r2SCAN gives Cs2Rh3Hg3Pb4 (P6/mmm) a density of 8.84 g/cm³, an energy above competing phases of 33 meV/atom, a cohesive energy of 2.72 eV/atom and a states at Fermi level of 0.66 per eV per atom.
r2SCAN with spin-orbit coupling, self-consistent gives tetragonal Tl2AgFeF6 (#83) a self-consistent anisotropy constant K in r2SCAN of -0.11 MJ/m³ and a self-consistent anisotropy energy per magnetic atom in r2SCAN of -0.118 meV.
As measured, LiCl (Fm-3m) has a band gap of 9.4 eV (rock salt, mostly low-temperature values). HSE06 gives B1 lithium chloride a theoretical band gap of 7.78 eV.
r2SCAN+rVV10 predicts that PbMoSe3 (Pma2) has a net moment of 0.00 μB per atom.